[PET-OMAD-S (machine-learned potential)] Li6SiWO8 (space group Pm, monoclinic): volume = 10.5 A^3/atom
[PBE] HfZrNbN3 (space group Imm2): volume = 11.6 A^3/atom